Computed values

We ran GGA-PBEsol on monoclinic KCrSb2S7 [C2, #5] and found that its enthalpy of formation is -0.34 eV per atom.
We ran PBE+D3(BJ) on monoclinic zirconium tin sulfide (ZrSn3S8) [P2/m, #10] and found that its enthalpy of formation is -0.80 eV per atom.
We ran DFT-LDA on CsBiRe2O8 [P-3m1] and found that its enthalpy of formation is -1.80 eV per atom.
When a sheet of rhombohedral InGaSeTe [R3m, #160] (thickness 1 layer) is calculated with PBE+D3 (remark: doubtful: it includes the strain energy of another functional's geometry), the enthalpy of formation is -0.32 eV per atom.
When monoclinic Al2InP2As [Cm, #8] is calculated with PBE+D3(BJ) (remark: doubtful: it includes the strain energy of another functional's geometry), the enthalpy of formation is -0.39 eV per atom.
When tetragonal scandium vanadium thallium carbide (Sc3V3Tl2C2) [P-4m2, #115] is calculated with GGA-PBE, the enthalpy of formation is -0.30 eV per atom.
When a sheet of MnS2 [P-1] (1 layer) is calculated with PBE+D3(BJ), the enthalpy of formation is -0.61 eV per atom.
We ran r²SCAN+SOC on a sheet of trigonal TiPtSe2Te2 [P3m1, #156] (thickness 1 layer) (remark: doubtful: it includes the strain energy of another functional's geometry) and found that its enthalpy of formation is -0.68 eV per atom.
When cubic potassium rubidium tungsten chloride (KRbWCl6) [F-43m, #216] is calculated with MS2 (remark: doubtful: it includes the strain energy of another functional's geometry), the enthalpy of formation is -1.41 eV per atom.
We ran GGA-PBEsol on orthorhombic palladium nickel silicide (PdNiSi2) [Pmc21, #26] and found that its enthalpy of formation is -0.60 eV per atom.
When CsKAg2O2 [Immm] is calculated with GGA-PBEsol, the enthalpy of formation is -0.77 eV per atom.
When Cu5Ag3 [I4/mmm] is calculated with r²SCAN+D3(BJ)-ATM, the enthalpy of formation is 0.14 eV per atom.
We ran PET-MAD-S 1.6+D3(BJ) (machine-learned potential) on monoclinic Sn2SSe3 [C2/m, #12] and found that its enthalpy of formation is -0.47 eV per atom.
When AgBiO3 [R-3] is calculated with SevenNet-l3i5 (machine-learned potential), the enthalpy of formation is -0.59 eV per atom.
When trigonal calcium indium aluminum arsenide (CaInAl2As) [P3m1, #156] is calculated with PET-OMat-S (machine-learned potential), the enthalpy of formation is -0.25 eV per atom.
When β-Sn3N4 is calculated with rev-vdW-DF2 (remark: doubtful: it includes the strain energy of another functional's geometry), the enthalpy of formation is 0.34 eV per atom.
We ran r²SCAN on orthorhombic Na9Sb2P [Immm, #71] (remark: doubtful: it includes the strain energy of another functional's geometry) and found that its enthalpy of formation is -0.51 eV per atom.
We ran GGA-PBEsol on hexagonal titanium niobium aluminum carbide (TiNbAlC) [P-6m2, #187] and found that its enthalpy of formation is -0.71 eV per atom.
When orthorhombic tantalum tungsten oxide (TaWO4) [Pmmm, #47] is calculated with GGA-PBEsol, the enthalpy of formation is -2.30 eV per atom.
We ran DFT-LDA on V3Ta2NbC6 [P-6] (remark: doubtful: it includes the strain energy of another functional's geometry) and found that its enthalpy of formation is 0.00 eV per atom.
We ran GGA-PBEsol on triclinic SnGeSi2O8 [P1, #1] and found that its enthalpy of formation is -2.20 eV per atom.
When monoclinic InGa2Al2P2As3 [Pm, #6] is calculated with PET-OMAD-S (machine-learned potential), the enthalpy of formation is -0.36 eV per atom.
We ran LAK on orthorhombic Zr-W-Mo-Al compound Zr2WMoAl12 [Pmmm, #47] (remark: doubtful: it includes the strain energy of another functional's geometry) and found that its enthalpy of formation is -0.37 eV per atom.
We ran TPSS on monoclinic SnGe2CSi8 [C2, #5] (remark: doubtful: it includes the strain energy of another functional's geometry) and found that its enthalpy of formation is 0.19 eV per atom.